{"formula": "rhombohedral LuRbO2", "sg": "R-3m", "xc": "r²SCAN", "calculated Eg [eV]": 1.06}